BiHgF5 in C2/c was studied in r²SCAN, where its average Bader volume per Bi atom equals 17.8 Å^3, its average Bader volume per Hg atom equals 18.5 Å^3 and its average Bader volume per F atom equals 13.4 Å^3.

Within r2SCAN+rVV10, Rb3Au3Cl8 in C2/c, No. 15 is found to have an average Bader volume per Rb atom of 28.0 Å^3, an average Bader volume per Au atom of 22.2 Å^3 and an average Bader volume per Cl atom of 29.3 Å^3.

BaAg2SbTe4 in I222, No. 23 was studied in r2SCAN+rVV10, where its average Bader volume per Ag atom equals 24.0 Å^3, its average Bader volume per Ba atom equals 28.8 Å^3, its average Bader volume per Sb atom equals 27.5 Å^3 and its average Bader volume per Te atom equals 40.7 Å^3.

Hf4CuGe4 in C2/m, No. 12 was studied in r²SCAN, where its average Bader volume per Hf atom equals 15.2 Å^3, its average Bader volume per Cu atom equals 14.4 Å^3 and its average Bader volume per Ge atom equals 20.3 Å^3.

Ca2Ni4Ga3Ge in P-4m2, No. 115 was studied in r²SCAN, where its average Bader volume per Ca atom equals 13.2 Å^3, its average Bader volume per Ni atom equals 16.6 Å^3, its average Bader volume per Ga atom equals 17.3 Å^3 and its average Bader volume per Ge atom equals 18.9 Å^3.

Within r²SCAN, Ni2PdTe4 in Fd-3m is found to have an average Bader volume per Ni atom of 12.5 Å^3, an average Bader volume per Pd atom of 23.7 Å^3 and an average Bader volume per Te atom of 28.0 Å^3.

Within r²SCAN, MgZr3NiIr2Al2 in Amm2, No. 38 is found to have an average Bader volume per Mg atom of 5.9 Å^3, an average Bader volume per Zr atom of 14.3 Å^3, an average Bader volume per Ni atom of 27.1 Å^3, an average Bader volume per Ir atom of 29.9 Å^3 and an average Bader volume per Al atom of 9.8 Å^3.

Within r2SCAN+U, Rb2NaNpCl6 in P21/c, No. 14 is found to have an average Bader volume per Rb atom of 29.2 Å^3, an average Bader volume per Na atom of 9.3 Å^3, an average Bader volume per Np atom of 20.9 Å^3 and an average Bader volume per Cl atom of 36.6 Å^3.

KNaPb2Cl6 in R3, No. 146 was studied in r2SCAN+rVV10, where its average Bader volume per K atom equals 20.9 Å^3, its average Bader volume per Na atom equals 9.6 Å^3, its average Bader volume per Pb atom equals 24.9 Å^3 and its average Bader volume per Cl atom equals 35.7 Å^3.

Ti4IrZn in P4/mmm, No. 123 was studied in r²SCAN, where its average Bader volume per Ti atom equals 13.1 Å^3, its average Bader volume per Ir atom equals 22.6 Å^3 and its average Bader volume per Zn atom equals 19.4 Å^3.

KLiPuS3 in Cmcm was studied in r²SCAN, where its average Bader volume per K atom equals 22.1 Å^3, its average Bader volume per Li atom equals 3.3 Å^3, its average Bader volume per Pu atom equals 19.0 Å^3 and its average Bader volume per S atom equals 34.0 Å^3.

Within r²SCAN, Sc2RuPdC in P4/mmm, No. 123 is found to have an average Bader volume per Sc atom of 10.5 Å^3, an average Bader volume per Ru atom of 19.8 Å^3, an average Bader volume per Pd atom of 26.0 Å^3 and an average Bader volume per C atom of 11.6 Å^3.

La2Au2SnGe in P3m1, No. 156 was studied in r²SCAN, where its average Bader volume per La atom equals 22.6 Å^3, its average Bader volume per Au atom equals 27.6 Å^3, its average Bader volume per Sn atom equals 27.0 Å^3 and its average Bader volume per Ge atom equals 24.2 Å^3.

Within r²SCAN, KNa(OH)2 in I4/mcm, No. 140 is found to have an average Bader volume per K atom of 18.6 Å^3, an average Bader volume per Na atom of 8.5 Å^3, an average Bader volume per O atom of 18.8 Å^3 and an average Bader volume per H atom of 3.1 Å^3.

Ba2Ag2Au in Amm2 was studied in r²SCAN, where its average Bader volume per Ba atom equals 29.2 Å^3, its average Bader volume per Ag atom equals 32.6 Å^3 and its average Bader volume per Au atom equals 31.9 Å^3.

HfTaW14 in Cmmm was studied in r²SCAN, where its average Bader volume per Hf atom equals 12.4 Å^3, its average Bader volume per Ta atom equals 14.3 Å^3 and its average Bader volume per W atom equals 16.6 Å^3.

NaLa4Se5 in I4/m, No. 87 was studied in r2SCAN+rVV10, where its average Bader volume per Na atom equals 9.3 Å^3, its average Bader volume per La atom equals 23.3 Å^3 and its average Bader volume per Se atom equals 35.2 Å^3.

Within r²SCAN, Y8CuSe4S3 in R-3m, No. 166 is found to have an average Bader volume per Y atom of 15.9 Å^3, an average Bader volume per Cu atom of 29.9 Å^3, an average Bader volume per Se atom of 31.5 Å^3 and an average Bader volume per S atom of 27.7 Å^3.

Within r²SCAN, Ti4AuZn5 in C2/m, No. 12 is found to have an average Bader volume per Ti atom of 11.9 Å^3, an average Bader volume per Au atom of 23.5 Å^3 and an average Bader volume per Zn atom of 16.7 Å^3.

Within r2SCAN+rVV10, BaAuSb2 in Cmcm, No. 63 is found to have an average Bader volume per Ba atom of 28.4 Å^3, an average Bader volume per Au atom of 26.5 Å^3 and an average Bader volume per Sb atom of 32.1 Å^3.

Y2Pd9Sn in P4/mmm, No. 123 was studied in r²SCAN, where its average Bader volume per Y atom equals 13.2 Å^3, its average Bader volume per Pd atom equals 17.7 Å^3 and its average Bader volume per Sn atom equals 15.6 Å^3.

apatite-type Eu5(PO4)3Cl was studied in r²SCAN, where its average Bader volume per Eu atom equals 18.2 Å^3, its average Bader volume per P atom equals 2.8 Å^3, its average Bader volume per O atom equals 14.7 Å^3 and its average Bader volume per Cl atom equals 25.5 Å^3.

Within r2SCAN+U+rVV10, Rb2TlCu2Cl6 in P-1, No. 2 is found to have an average Bader volume per Rb atom of 29.0 Å^3, an average Bader volume per Tl atom of 25.5 Å^3, an average Bader volume per Cu atom of 14.4 Å^3 and an average Bader volume per Cl atom of 31.9 Å^3.

Within r2SCAN+rVV10, NiFeSe2 in P-4m2 is found to have an average Bader volume per Ni atom of 12.8 Å^3, an average Bader volume per Fe atom of 11.5 Å^3 and an average Bader volume per Se atom of 26.3 Å^3.

RbMg4Sb2As in P4/mmm was studied in r2SCAN+rVV10, where its average Bader volume per Rb atom equals 31.0 Å^3, its average Bader volume per Mg atom equals 7.5 Å^3, its average Bader volume per Sb atom equals 60.5 Å^3 and its average Bader volume per As atom equals 48.0 Å^3.

Fr2AgBr4 in I4/mmm, No. 139 was studied in r2SCAN+rVV10, where its average Bader volume per Fr atom equals 43.1 Å^3, its average Bader volume per Ag atom equals 17.2 Å^3 and its average Bader volume per Br atom equals 37.3 Å^3.

Within r²SCAN, KScMo2O8 in P-3m1 is found to have an average Bader volume per K atom of 19.7 Å^3, an average Bader volume per Sc atom of 8.4 Å^3, an average Bader volume per Mo atom of 11.4 Å^3 and an average Bader volume per O atom of 18.7 Å^3.

Within r2SCAN+rVV10, B8S16 in P21/c, No. 14 is found to have an average Bader volume per B atom of 4.4 Å^3 and an average Bader volume per S atom of 28.8 Å^3.

SrPd2Sn in Pnma, No. 62 was studied in r²SCAN, where its average Bader volume per Sr atom equals 19.3 Å^3, its average Bader volume per Pd atom equals 24.3 Å^3 and its average Bader volume per Sn atom equals 23.0 Å^3.

Within r²SCAN, Rb2BeH4 in Pnma is found to have an average Bader volume per Rb atom of 27.8 Å^3, an average Bader volume per Be atom of 2.2 Å^3 and an average Bader volume per H atom of 14.5 Å^3.

Sr2Ir3InGa4 in P-4m2 was studied in r²SCAN, where its average Bader volume per Sr atom equals 17.7 Å^3, its average Bader volume per Ir atom equals 26.7 Å^3, its average Bader volume per In atom equals 20.7 Å^3 and its average Bader volume per Ga atom equals 15.9 Å^3.

Sr2V2O7 in Cmc21, No. 36 was studied in r²SCAN, where its average Bader volume per Sr atom equals 15.9 Å^3, its average Bader volume per V atom equals 6.7 Å^3 and its average Bader volume per O atom equals 13.4 Å^3.